Calculated properties

NaTcCl₄ [P-1] | r2SCAN+rVV10 | magnitude of CQ(Tc) 71.5 MHz | Tc NQR frequency ν_NQR (highest line) 11.9 MHz
Li2EuGe [Pmmn] | r2SCAN meta-GGA | Eu local moment 6.84 Bohr magnetons | Ge local moment -0.09 Bohr magnetons